GGA-PBE predicts that hexagonal gallium phosphide (P6₃/mmc, No. 194) has an electronic DOS in a window of about ±0.2 eV centered on the Fermi energy of 0.383 states/eV per atom and a relative total energy (R3̄m phase taken as zero) of 327.6 meV atom⁻¹.

rev-vdW-DF2 predicts that A15 V₃Ge (Pm3̄n, No. 223) (remark: doubtful: it includes the strain energy of another functional's geometry) has a heat of formation of -0.34 eV/atom. In the lab, it shows a formation enthalpy of -141.2 kJ/mol (cubic, 298 K).